DFT results

Sc6Ru5Au (space group Immm), 99Ru Mössbauer spectrum by r2SCAN meta-GGA → average Mössbauer isomer shift (IS) referenced to ruthenium metal -0.14 mm/s
Sc-Zr-Ru compound ScZr$_3$Ru$_4$ (space group R$\bar{3}$m), 99Ru Mössbauer parameters by r2SCAN meta-GGA → average Mössbauer isomer shift (IS) referenced to ruthenium metal -0.07 mm/s
V-Fe-Ru compound V$_6$FeRu$_5$ (space group Immm), 99Ru Mössbauer parameters by r2SCAN meta-GGA → average Mössbauer isomer shift (IS) referenced to ruthenium metal 0.12 mm/s
Zr5NiRu4 (space group P4/mmm), 99Ru Mössbauer spectrum by r2SCAN meta-GGA → average Mössbauer isomer shift (IS) referenced to ruthenium metal -0.03 mm/s
V-Mo-Ru compound V$_6$MoRu$_5$ (space group Cmmm), 99Ru Mössbauer parameters by r2SCAN meta-GGA → average Mössbauer isomer shift (IS) referenced to ruthenium metal 0.09 mm/s
ordered Ta$_{0.5}$Nb$_{0.5}$RuSb (space group Pm), 99Ru Mössbauer parameters by r2SCAN meta-GGA → average Mössbauer isomer shift (IS) referenced to ruthenium metal -0.19 mm/s
La-Y-Ru compound La$_3$YRu$_2$ (space group C2/m), 99Ru Mössbauer parameters by r2SCAN meta-GGA → average Mössbauer isomer shift (IS) referenced to ruthenium metal 0.28 mm/s
yttrium ruthenium germanide Y$_2$Ru$_3$Ge$_5$ (space group Ibam), 99Ru Mössbauer parameters by r2SCAN meta-GGA → average Mössbauer isomer shift (IS) referenced to ruthenium metal -0.44 mm/s
Sc-Ti-Ru compound ScTi$_3$Ru$_4$ (space group Pmmm), 99Ru Mössbauer parameters by r2SCAN meta-GGA → average Mössbauer isomer shift (IS) referenced to ruthenium metal 0.00 mm/s
Ti-Ru-Zn compound Ti$_4$Ru$_3$Zn (space group Pmmm), 99Ru Mössbauer parameters by r2SCAN meta-GGA → average Mössbauer isomer shift (IS) referenced to ruthenium metal 0.08 mm/s
Nb-Ru-Zn compound Nb$_4$Ru$_5$Zn (space group P4/mmm), 99Ru Mössbauer parameters by r2SCAN meta-GGA → average Mössbauer isomer shift (IS) referenced to ruthenium metal -0.08 mm/s
V5Ru6Zn (space group Cmmm), 99Ru Mössbauer spectrum by r2SCAN meta-GGA → average Mössbauer isomer shift (IS) referenced to ruthenium metal -0.02 mm/s
Y-Nb-Ru compound Y$_5$NbRu$_6$ (space group Immm), 99Ru Mössbauer parameters by r2SCAN meta-GGA → average Mössbauer isomer shift (IS) referenced to ruthenium metal -0.15 mm/s
Sc6Ru5Si (space group Cmmm), 99Ru Mössbauer spectrum by r2SCAN meta-GGA → average Mössbauer isomer shift (IS) referenced to ruthenium metal -0.09 mm/s
Zr-Ru-Sn compound Zr$_4$Ru$_5$Sn (space group P4/mmm), 99Ru Mössbauer parameters by r2SCAN meta-GGA → average Mössbauer isomer shift (IS) referenced to ruthenium metal -0.22 mm/s
erbium ruthenium germanide Er$_2$Ru$_3$Ge$_5$ (space group Ibam), 99Ru Mössbauer parameters by r2SCAN meta-GGA → average Mössbauer isomer shift (IS) referenced to ruthenium metal -0.44 mm/s